Relaxed structures from a DFT study of an N vacancy near the interface of SiO2 on the polar faces of Al0.25Ga0.75N

They can include metastable forms and reference structures, such as a clean host or a free molecule. Learned potentials proposed many of the starting structures, and made any amorphous part.

A periodic cell (Al20Ga59H6N74O73Si33, charge +3), relaxed in r2SCAN:
265
Lattice="11.4786 0 0 -0.4415 11.4701 0 0.8757 -0.6175 24.9292" pbc="T T T"
N 2.31 8.849 0.417
N 8.531 7.192 0.498
N 5.49 8.032 0.536
N 9.442 4.174 0.669
N 6.283 4.926 0.712
N 3.349 5.793 0.678
N 0.188 6.461 0.692
N 7.266 1.947 0.81
N 1.085 3.432 0.838
N 7.851 10.396 0.805
N 1.923 0.445 0.851
N 10.439 1.162 0.917
N 4.16 2.754 0.886
N 10.789 9.579 0.865
Ga 4.097 9.254 1.123
Ga 8.07 5.42 1.237
Ga 1.94 7.05 1.243
Ga 10.33 7.727 1.229
N 4.62 11.072 1.167
Ga 6.878 0.139 1.27
Ga 3.727 0.946 1.275
Ga 11.188 4.72 1.32
Al 5.081 6.243 1.295
Ga 7.259 8.57 1.256
Al 1.089 10.091 1.262
Al 0.648 1.695 1.447
Ga 9.064 2.414 1.371
Ga 2.833 4.048 1.382
Al 9.55 10.894 1.44
Ga 5.941 3.209 1.462
N 8.072 5.479 3.236
N 5.055 6.257 3.234
N 1.989 7.036 3.249
N 10.306 7.748 3.217
N 7.191 8.528 3.232
N 4.119 9.161 3.233
N 1.144 10.017 3.203
Ga 4.607 11.03 3.203
N 6.875 0.138 3.319
N 3.715 0.937 3.338
N 0.66 1.677 3.323
N 9.008 2.436 3.333
N 2.848 4.044 3.337
N 11.203 4.712 3.276
N 9.491 10.823 3.318
N 5.941 3.232 3.39
Al 5.468 8.008 3.849
Ga 1.97 0.357 3.87
Ga 10.355 1.16 3.912
Ga 7.247 1.913 3.945
Ga 4.154 2.709 3.928
Ga 1.071 3.473 3.927
Ga 9.427 4.242 3.902
Al 6.356 5.007 3.885
Al 3.303 5.795 3.869
Ga 0.186 6.501 3.858
Ga 8.544 7.255 3.877
Al 2.404 8.775 3.868
Ga 10.825 9.522 3.853
Ga 7.708 10.301 3.901
N 1.936 0.354 5.836
N 6.363 4.988 5.804
N 3.267 5.812 5.802
N 0.193 6.471 5.847
N 5.469 8.042 5.787
N 2.406 8.754 5.822
N 10.825 9.525 5.817
N 10.326 1.136 5.866
N 7.23 1.902 5.902
N 4.15 2.727 5.889
N 1.025 3.475 5.878
N 9.473 4.259 5.866
N 8.546 7.281 5.85
N 7.674 10.318 5.884
Al 1.902 6.973 6.43
Ga 0.584 1.677 6.499
Ga 9.049 2.482 6.471
Ga 5.938 3.23 6.525
Ga 2.78 4.051 6.476
Al 11.206 4.73 6.465
Ga 8.113 5.501 6.527
Ga 5.06 6.206 6.525
Ga 10.325 7.761 6.48
Ga 7.221 8.522 6.543
Ga 1.074 10.048 6.51
Ga 9.526 10.785 6.469
Al 7.218 0.243 6.638
Ga 3.43 1.16 6.602
Al 4.065 8.864 6.594
N 1.948 6.985 8.325
N 6.783 0.129 8.403
N 0.671 1.598 8.436
N 8.992 2.4 8.388
N 2.828 3.949 8.406
N 11.204 4.689 8.352
N 10.301 7.793 8.433
N 4.19 9.249 8.385
N 9.46 10.786 8.404
N 3.687 0.921 8.451
N 5.888 3.258 8.469
N 8.054 5.465 8.483
N 5.077 6.27 8.515
N 7.154 8.497 8.498
N 1.083 10.12 8.461
Ga 10.325 1.12 9.021
Al 4.145 2.737 8.999
Ga 0.136 6.48 8.989
Ga 2.357 8.769 8.99
Al 1.951 0.383 9.128
Ga 7.23 1.968 9.095
Ga 1.043 3.416 9.082
Ga 9.439 4.191 9.052
Ga 3.283 5.717 9.08
Ga 10.792 9.551 9.142
Ga 7.706 10.269 9.077
Ga 4.576 11.066 9.055
Al 6.345 4.982 9.181
Ga 8.547 7.248 9.151
Al 5.459 8.012 9.22
N 4.094 2.75 10.813
N 10.308 1.13 10.912
N 0.169 6.498 10.911
N 2.371 8.695 10.895
N 7.259 1.929 11.023
N 0.999 3.318 11.019
N 9.441 4.113 10.953
N 3.21 5.739 11.048
N 7.711 10.302 10.971
N 4.537 11.038 11.018
N 2.012 0.407 11.053
N 6.32 4.949 11.133
N 8.551 7.252 11.088
N 10.843 9.594 11.13
N 5.351 8.09 11.183
Al 1.884 6.964 11.277
Ga 6.802 0.12 11.569
Ga 3.826 1.032 11.594
Al 0.554 1.547 11.621
Al 9.035 2.384 11.606
Ga 5.821 3.102 11.637
Ga 11.2 4.68 11.573
Ga 9.45 10.848 11.63
Ga 2.751 3.91 11.699
Ga 8.17 5.414 11.71
Ga 7.231 8.543 11.744
Al 3.951 9.351 11.703
Ga 1.193 10.068 11.674
Ga 10.344 7.749 11.804
Ga 4.974 6.22 11.869
O 5.024 1.931 13.043
O 2.623 9.75 13.136
O 11.689 0.895 13.21
H 2.812 3.812 13.214
O 6.903 -0.091 13.333
O 9.314 2.116 13.289
O 11.363 5.114 13.315
H 10.549 7.853 13.318
O 8.672 5.19 13.415
O 7.501 8.897 13.511
O 4.93 6.008 13.682
O 9.049 11.019 13.772
Si 10.28 1.054 14.012
Si 7.457 10.389 14.103
Si 10.054 5.186 14.249
O 3.184 7.648 14.63
Si 5.139 2.23 14.671
Si 2.945 9.237 14.714
O 6.336 3.348 14.785
O 4.368 9.962 14.887
Si 4.07 6.321 15.021
O 3.66 2.68 15.136
O 10.039 6.509 15.217
O 10.118 3.953 15.286
O 2.942 5.183 15.316
O 10.601 1.408 15.546
O 5.526 0.962 15.57
O 6.853 10.454 15.619
O 1.105 3.196 15.767
O 1.834 9.542 15.845
Si 2.644 3.693 15.888
O 7.701 5.509 15.916
Si 5.284 10.866 15.871
Si 11.021 2.903 16.088
Si 7.064 4.001 16.1
Si 8.878 6.596 16.325
O 4.968 6.552 16.391
O 8.54 8.194 16.55
O 10.837 9.561 16.647
O 8.06 2.922 16.794
O 5.85 4.215 17.154
Si 0.892 9.361 17.174
O 4.674 10.542 17.328
O 2.978 3.667 17.449
Si 9.4 9.307 17.361
O 10.546 2.97 17.647
Si 5.515 5.701 17.708
O 8.583 10.684 17.683
O 9.398 6.11 17.783
O 1.045 7.909 17.919
Si 8.989 2.882 18.138
O 1.267 10.534 18.252
O 6.854 6.21 18.532
Si 3.064 4.525 18.797
O 4.33 5.543 18.787
Si 5.196 -0.458 18.874
Si 8.335 -0.037 18.948
O 1.752 5.469 18.93
O 9.77 8.832 18.875
O 6.766 -0.157 19.039
O 8.793 1.496 18.964
Si 8.362 5.703 18.964
O 4.374 0.909 19.147
O 8.503 4.089 19.118
Si 1.343 6.998 19.253
Si 1.492 -0.422 19.787
O 4.277 9.751 19.795
O 3.252 3.379 19.917
O 2.587 7.691 20.022
O 1.991 1.085 20.078
Si 3.462 1.801 20.175
Si 9.81 9.762 20.198
O 10.947 10.899 20.159
O 8.859 6.421 20.329
O 11.535 6.865 20.251
O 8.354 10.569 20.347
Si 3.119 9.052 20.696
O 1.873 10.087 20.797
Si 10.16 7.064 21.049
O 9.955 8.661 21.343
O 6.013 -0.082 21.639
O 4.218 1.781 21.612
Ga 6.814 10.24 22.098
O 3.594 8.714 22.222
Si 5.336 1.07 22.534
O 10.161 6.434 22.576
O 6.299 8.642 22.748
O 5.407 4.234 23.205
O 1.528 7.33 23.23
O 6.462 1.923 23.332
O 11.546 4.25 23.274
O 2.818 4.788 23.308
O 7.48 6.271 23.335
O 10.283 1.889 23.389
O 8.828 4.064 23.353
O 7.906 10.854 23.378
O 1.714 0.923 23.48
O 4.77 6.693 23.457
Si 2.669 8.396 23.528
Ga 1.218 5.582 23.647
Si 6.255 7.332 23.64
O 8.804 8.332 23.614
O 10.481 10.354 23.618
O 4.364 0.309 23.684
Ga 7.06 3.714 23.669
Si 9.024 6.735 23.682
O 1.942 9.852 23.717
Si 10.263 3.446 23.774
Si 4.274 5.161 23.788
Ga 11.435 0.61 23.853
Si 2.825 -0.092 24.006
Si 9.006 9.867 23.982
H 8.092 1.328 24.712
H 1.982 2.792 24.74
H 5.156 2.168 24.799
H 11.618 9.059 24.772

A periodic cell (Al20Ga59H6N74O73Si33, charge +3), relaxed in r2SCAN:
265
Lattice="11.4786 0 0 -0.4415 11.4701 0 0.8757 -0.6175 24.9292" pbc="T T T"
N 2.285 8.89 0.327
N 8.535 7.217 0.504
N 5.495 8.065 0.493
Ga 4.109 9.387 0.59
N 9.443 4.193 0.677
N 6.277 4.958 0.714
N 3.355 5.824 0.667
N 0.203 6.491 0.696
N 1.931 0.454 0.848
N 7.254 1.952 0.817
N 1.093 3.455 0.843
N 7.848 10.419 0.809
N 10.444 1.182 0.923
N 4.161 2.755 0.887
N 10.803 9.602 0.876
Ga 8.07 5.439 1.248
Ga 1.958 7.078 1.248
Ga 10.339 7.748 1.246
Ga 6.882 0.153 1.338
Ga 11.196 4.743 1.328
Al 5.077 6.283 1.307
Ga 7.26 8.597 1.271
Al 1.097 10.114 1.292
N 4.597 11.022 1.266
Ga 3.716 0.963 1.351
Ga 9.062 2.43 1.38
Ga 2.843 4.071 1.385
Al 9.555 10.915 1.449
Al 0.653 1.715 1.453
Ga 5.939 3.234 1.467
N 8.077 5.502 3.241
N 5.059 6.329 3.242
N 2.036 7.109 3.247
N 10.322 7.768 3.225
N 7.192 8.555 3.24
N 1.174 10.039 3.214
N 6.878 0.171 3.326
N 3.724 0.973 3.346
N 0.67 1.697 3.325
N 9.017 2.46 3.335
N 2.858 4.083 3.336
N 11.219 4.743 3.279
N 9.497 10.842 3.322
Ga 4.606 11.035 3.333
N 5.944 3.264 3.389
Ga 1.98 0.384 3.894
Ga 10.362 1.179 3.924
Ga 4.161 2.745 3.944
Ga 1.082 3.495 3.937
Ga 9.439 4.264 3.914
Al 6.359 5.037 3.906
Al 3.317 5.832 3.895
Ga 0.212 6.528 3.88
Ga 8.56 7.272 3.894
Ga 10.829 9.542 3.869
Ga 7.712 10.326 3.922
Ga 7.255 1.946 3.958
Al 5.525 8.03 3.994
Al 2.384 8.821 4.011
N 4.192 9.384 4.128
N 1.938 0.347 5.846
N 6.373 4.959 5.814
N 3.273 5.805 5.818
N 10.807 9.529 5.822
N 10.328 1.136 5.872
N 7.235 1.891 5.906
N 4.155 2.721 5.896
N 1.03 3.47 5.883
N 9.478 4.251 5.871
N 0.199 6.449 5.857
N 8.575 7.269 5.856
N 5.562 7.899 5.882
N 2.284 8.687 5.912
N 7.666 10.307 5.892
Al 4.102 8.979 6.245
Ga 0.587 1.675 6.511
Ga 9.05 2.478 6.484
Ga 5.946 3.218 6.541
Ga 2.785 4.048 6.489
Al 11.207 4.719 6.478
Ga 8.116 5.493 6.538
Al 1.901 6.947 6.489
Ga 10.344 7.752 6.491
Ga 1.049 10.042 6.541
Ga 9.518 10.786 6.483
Al 7.216 0.234 6.648
Ga 3.431 1.156 6.614
Ga 5.071 6.177 6.578
Ga 7.251 8.494 6.581
N 4.211 9.271 8.209
N 6.798 0.131 8.412
N 0.674 1.596 8.444
N 8.997 2.395 8.398
N 2.832 3.934 8.415
N 11.207 4.679 8.364
N 1.948 6.951 8.373
N 10.309 7.786 8.441
N 9.467 10.783 8.413
N 3.689 0.921 8.457
N 5.895 3.249 8.481
N 8.059 5.458 8.493
N 5.081 6.244 8.546
N 7.18 8.495 8.519
N 1.08 10.124 8.474
Ga 2.414 8.777 8.897
Ga 10.33 1.116 9.033
Al 4.152 2.729 9.01
Ga 0.134 6.471 9.01
Ga 4.578 11.035 9.01
Al 1.955 0.38 9.134
Ga 7.235 1.96 9.107
Ga 1.048 3.411 9.096
Ga 9.443 4.185 9.067
Ga 3.295 5.696 9.1
Al 5.445 8.027 9.143
Ga 7.714 10.269 9.087
Al 6.352 4.974 9.203
Ga 8.556 7.24 9.168
Ga 10.801 9.542 9.153
N 4.099 2.747 10.823
N 2.398 8.706 10.823
N 10.314 1.124 10.924
N 0.172 6.496 10.932
N 7.265 1.922 11.033
N 1.005 3.312 11.033
N 9.448 4.107 10.967
N 7.721 10.298 10.979
N 4.543 11.028 10.992
N 2.015 0.403 11.058
N 3.214 5.731 11.063
N 8.559 7.241 11.102
N 5.353 8.088 11.142
N 10.849 9.582 11.138
N 6.327 4.94 11.152
Al 1.899 6.98 11.215
Ga 6.801 0.109 11.564
Ga 3.833 1.019 11.577
Al 0.56 1.54 11.634
Al 9.039 2.377 11.619
Ga 5.826 3.094 11.647
Ga 11.21 4.677 11.589
Ga 1.21 10.047 11.637
Ga 9.458 10.839 11.636
Ga 2.756 3.907 11.715
Ga 8.174 5.405 11.726
Ga 7.225 8.534 11.726
Al 3.96 9.338 11.664
Ga 10.348 7.742 11.823
Ga 4.977 6.224 11.861
O 5.029 1.914 13.047
O 2.618 9.684 13.11
O 11.685 0.889 13.222
H 2.816 3.797 13.229
O 6.892 -0.106 13.33
O 9.308 2.106 13.303
O 11.357 5.086 13.337
H 10.542 7.849 13.338
O 8.664 5.166 13.435
O 7.488 8.881 13.5
O 4.928 6.03 13.683
O 9.041 11.005 13.78
Si 10.275 1.04 14.021
Si 7.447 10.371 14.095
Si 10.047 5.164 14.264
Si 5.136 2.21 14.672
O 3.177 7.634 14.696
Si 2.929 9.219 14.703
O 6.324 3.336 14.801
O 4.339 9.973 14.873
Si 4.075 6.307 15.034
O 3.652 2.644 15.138
O 10.028 6.49 15.231
O 10.11 3.939 15.313
O 2.958 5.155 15.324
O 5.537 0.952 15.58
O 10.596 1.389 15.557
O 6.839 10.425 15.613
O 1.102 3.18 15.779
O 1.8 9.546 15.816
Si 2.646 3.667 15.89
O 7.691 5.481 15.938
Si 5.273 10.851 15.859
Si 11.019 2.883 16.099
Si 7.058 3.972 16.118
Si 8.865 6.572 16.334
O 4.978 6.518 16.408
O 8.509 8.167 16.556
O 10.802 9.544 16.637
O 8.057 2.893 16.808
Si 0.864 9.355 17.144
O 5.854 4.181 17.185
O 4.661 10.524 17.319
Si 9.371 9.285 17.355
O 2.985 3.631 17.451
O 10.546 2.939 17.663
Si 5.513 5.67 17.726
O 8.556 10.662 17.692
O 9.39 6.097 17.796
O 1.025 7.905 17.897
Si 8.989 2.859 18.149
O 1.23 10.534 18.222
O 6.847 6.182 18.56
Si 3.051 4.5 18.793
O 4.322 5.511 18.801
Si 5.171 -0.464 18.857
Si 8.307 -0.05 18.945
O 1.737 5.45 18.893
O 9.739 8.81 18.871
O 6.74 -0.164 19.04
O 8.786 1.474 18.983
Si 8.36 5.681 18.977
O 4.35 0.903 19.133
O 8.508 4.067 19.131
Si 1.334 6.979 19.216
Si 1.456 -0.439 19.76
O 4.249 9.753 19.788
O 3.215 3.36 19.927
O 2.591 7.661 19.977
O 1.975 1.054 20.086
O 10.906 10.899 20.133
Si 3.442 1.783 20.173
O 11.537 6.855 20.233
Si 9.791 9.742 20.189
O 8.864 6.399 20.343
O 8.313 10.534 20.36
Si 3.085 9.03 20.656
O 1.815 10.033 20.753
Si 10.17 7.051 21.044
O 9.958 8.65 21.337
O 6.026 -0.094 21.63
O 4.21 1.753 21.606
Ga 6.884 10.263 22.028
O 3.537 8.687 22.195
Si 5.343 1.053 22.523
O 10.187 6.441 22.581
O 6.285 8.707 22.802
O 5.396 4.215 23.216
O 1.412 7.372 23.212
O 6.463 1.914 23.322
O 11.549 4.258 23.289
O 2.817 4.867 23.288
O 7.53 6.283 23.288
O 10.288 1.897 23.396
O 8.822 4.054 23.358
O 4.825 6.688 23.411
O 7.916 10.872 23.363
O 1.729 0.982 23.508
Si 2.554 8.441 23.466
Si 6.305 7.319 23.58
O 8.816 8.356 23.61
O 10.489 10.373 23.63
O 4.381 0.285 23.681
Ga 7.056 3.701 23.671
Ga 1.2 5.609 23.65
Si 9.059 6.764 23.686
O 1.889 9.915 23.651
Si 10.262 3.453 23.783
Si 4.283 5.18 23.779
Ga 11.448 0.63 23.864
Si 2.829 -0.06 24.006
Si 9.009 9.895 23.988
H 8.083 1.316 24.72
H 1.984 2.805 24.746
H 5.15 2.151 24.799
H 11.628 9.086 24.784

A periodic cell (Al20Ga59H6N74O73Si33, net moment 1 μB), relaxed in r2SCAN:
265
Lattice="11.4786 0 0 -0.4415 11.4701 0 0.8757 -0.6175 24.9292" pbc="T T T"
N 2.2 8.828 0.313
N 8.487 7.188 0.498
N 4.629 11.096 0.528
N 9.398 4.164 0.696
N 3.291 5.741 0.729
N 0.153 6.461 0.706
N 5.424 7.947 0.658
N 6.23 4.912 0.759
N 1.882 0.404 0.853
N 10.374 1.14 0.946
N 7.221 1.906 0.887
N 1.037 3.403 0.858
N 10.749 9.577 0.867
N 7.773 10.34 0.857
N 4.126 2.702 0.958
Ga 4.002 9.318 1.088
Ga 10.287 7.723 1.241
Ga 3.749 0.842 1.297
Ga 11.156 4.712 1.337
Ga 8.025 5.418 1.259
Ga 1.92 7.063 1.258
Ga 7.196 8.527 1.314
Al 1.063 10.055 1.29
Ga 6.765 0.084 1.36
Ga 9.014 2.4 1.413
Ga 2.788 3.996 1.43
Al 5.014 6.213 1.387
Al 0.602 1.657 1.456
Ga 5.904 3.183 1.5
Al 9.48 10.865 1.45
N 10.285 7.73 3.225
N 1.116 9.989 3.214
N 6.77 0.115 3.339
N 3.735 0.884 3.291
N 0.643 1.648 3.325
N 11.184 4.703 3.287
N 8.044 5.463 3.254
N 5.017 6.26 3.3
N 1.992 7.05 3.263
N 7.162 8.497 3.275
N 9.441 10.804 3.326
N 8.993 2.42 3.359
N 5.918 3.225 3.414
N 2.815 4.026 3.367
Ga 1.963 0.33 3.883
Ga 10.339 1.132 3.934
Ga 4.127 2.689 3.946
Ga 1.041 3.445 3.947
Ga 9.408 4.227 3.928
Al 6.328 4.994 3.928
Al 3.272 5.778 3.923
Ga 0.182 6.494 3.882
Ga 8.529 7.233 3.905
Ga 10.787 9.509 3.871
Ga 7.657 10.281 3.925
Ga 7.231 1.908 3.965
Al 5.478 7.987 3.999
Al 2.38 8.782 3.965
Ga 4.586 11.142 4.049
N 4.168 9.318 4.126
N 1.992 0.318 5.831
N 6.356 4.943 5.826
N 3.245 5.751 5.835
N 10.76 9.514 5.822
N 10.346 1.106 5.873
N 7.231 1.857 5.905
N 4.136 2.658 5.888
N 1.009 3.433 5.883
N 9.458 4.211 5.879
N 0.18 6.42 5.862
N 8.555 7.239 5.863
N 5.527 7.89 5.897
N 2.272 8.666 5.901
N 7.594 10.303 5.89
Al 4.099 9.07 6.218
Ga 3.807 0.804 6.441
Al 6.848 0.147 6.523
Ga 0.658 1.609 6.478
Ga 9.024 2.407 6.468
Ga 5.919 3.181 6.498
Ga 2.791 3.946 6.465
Al 11.192 4.679 6.465
Ga 8.1 5.458 6.53
Al 1.897 6.926 6.473
Ga 10.326 7.733 6.472
Ga 1.034 10.029 6.49
Ga 9.436 10.781 6.459
Ga 5.038 6.167 6.563
Ga 7.221 8.48 6.557
N 4.199 9.228 8.239
N 6.778 0.101 8.387
N 3.7 0.869 8.413
N 0.67 1.567 8.421
N 8.996 2.374 8.387
N 2.825 3.898 8.401
N 11.197 4.653 8.352
N 1.94 6.924 8.369
N 10.296 7.761 8.423
N 1.069 10.093 8.443
N 9.452 10.76 8.395
N 5.886 3.216 8.453
N 8.053 5.434 8.487
N 5.074 6.214 8.54
N 7.168 8.474 8.504
Al 4.137 2.658 8.94
Ga 2.41 8.755 8.866
Al 1.979 0.361 9.044
Ga 10.331 1.092 8.986
Ga 7.227 1.91 9.043
Ga 9.434 4.155 9.038
Ga 0.122 6.447 8.97
Ga 7.683 10.271 9.026
Ga 4.567 11.009 8.993
Ga 1.047 3.378 9.051
Ga 3.29 5.654 9.062
Ga 8.54 7.225 9.134
Al 5.43 8.004 9.115
Ga 10.791 9.527 9.097
Al 6.342 4.935 9.163
N 4.104 2.712 10.778
N 2.392 8.685 10.814
N 10.319 1.107 10.889
N 9.451 4.092 10.948
N 0.166 6.48 10.892
N 7.715 10.284 10.937
N 2.011 0.381 10.998
N 7.272 1.903 10.986
N 1.008 3.296 10.997
N 3.216 5.704 11.041
N 4.551 11.004 10.994
N 6.333 4.916 11.118
N 8.556 7.229 11.071
N 5.354 8.07 11.126
N 10.844 9.566 11.094
Al 1.897 6.953 11.157
Ga 6.805 0.099 11.524
Ga 3.823 0.983 11.497
Ga 11.217 4.662 11.543
Al 0.569 1.525 11.574
Al 9.04 2.356 11.572
Ga 5.833 3.068 11.594
Al 3.96 9.321 11.643
Ga 1.204 10.036 11.561
Ga 9.454 10.822 11.562
Ga 2.765 3.874 11.669
Ga 8.177 5.394 11.684
Ga 7.227 8.527 11.686
Ga 4.988 6.208 11.803
Ga 10.348 7.73 11.773
O 5.086 1.959 13.036
O 2.681 9.722 13.089
O 11.723 0.929 13.189
H 2.82 3.745 13.184
O 6.945 -0.08 13.296
O 9.322 2.114 13.264
O 11.401 5.12 13.283
H 10.55 7.852 13.285
O 8.704 5.235 13.398
O 7.525 8.897 13.459
O 5 6.045 13.632
O 9.091 11.019 13.751
Si 10.308 1.062 13.974
Si 7.5 10.39 14.047
Si 10.094 5.22 14.208
Si 5.215 2.261 14.647
O 3.275 7.691 14.632
Si 2.998 9.272 14.672
O 6.387 3.407 14.771
O 4.38 10.055 14.903
Si 4.146 6.353 14.965
O 3.737 2.698 15.141
O 10.159 3.983 15.24
O 3.007 5.216 15.236
O 10.104 6.537 15.189
O 10.639 1.439 15.509
O 5.629 1.012 15.571
O 6.913 10.452 15.565
O 1.161 3.224 15.686
Si 2.697 3.735 15.817
O 1.865 9.549 15.792
O 7.754 5.577 15.898
Si 5.37 10.907 15.857
Si 11.076 2.937 16.024
Si 7.124 4.063 16.071
O 5.045 6.578 16.336
Si 8.947 6.658 16.294
O 8.623 8.254 16.516
O 10.895 9.658 16.625
O 8.136 2.998 16.748
O 5.921 4.261 17.146
Si 0.944 9.397 17.138
Si 9.455 9.388 17.343
O 4.872 10.558 17.346
O 2.991 3.767 17.384
O 10.629 3.047 17.59
O 8.594 10.739 17.626
Si 5.583 5.758 17.667
O 9.464 6.175 17.753
O 1.046 7.936 17.881
Si 9.071 2.958 18.086
O 1.41 10.546 18.205
O 6.912 6.271 18.496
Si 3.116 4.607 18.737
O 4.376 5.632 18.725
O 9.866 8.904 18.839
Si 5.356 -0.453 18.898
O 8.884 1.58 18.886
O 1.804 5.536 18.925
Si 8.424 5.775 18.932
Si 8.458 0.033 18.959
O 4.465 0.893 19.099
O 8.579 4.161 19.072
O 6.882 -0.053 19.155
Si 1.36 7.06 19.239
Si 1.662 -0.369 19.733
O 3.361 3.438 19.812
O 4.441 9.729 19.782
O 2.082 1.177 19.956
O 2.598 7.803 19.962
Si 3.566 1.857 20.069
O 11.564 6.882 20.245
Si 9.94 9.835 20.176
O 11.164 10.882 20.154
O 8.896 6.497 20.294
O 8.631 10.761 20.266
Si 3.246 9.096 20.682
O 2.116 10.25 20.769
Si 10.188 7.124 21.055
O 10.052 8.719 21.319
O 4.332 1.9 21.487
O 5.787 -0.241 22.05
O 3.589 8.64 22.209
Si 5.246 1.169 22.579
O 10.105 6.46 22.564
O 6.144 8.649 23.13
O 1.431 7.341 23.155
O 5.317 4.141 23.267
O 11.475 4.275 23.295
O 6.456 1.929 23.358
O 10.187 1.914 23.4
O 8.771 4.1 23.394
O 2.74 4.756 23.35
O 7.414 6.261 23.374
O 8.231 -0.551 23.545
O 1.546 0.935 23.526
O 4.715 6.593 23.506
Si 2.582 8.405 23.479
Ga 6.045 10.396 23.479
O 8.742 8.34 23.579
O 1.94 9.912 23.588
O 10.356 10.352 23.642
O 4.127 0.66 23.719
Ga 7.007 3.716 23.733
Ga 1.16 5.604 23.67
Si 8.964 6.753 23.681
Si 10.202 3.462 23.807
Si 6.165 7.245 23.809
Ga 11.284 0.602 23.892
Si 4.2 5.089 23.853
Si 2.708 -0.038 24.019
Si 8.877 9.867 24.009
H 8.063 1.255 24.789
H 1.94 2.769 24.762
H 11.57 9.057 24.775
H 5.088 2.13 24.873
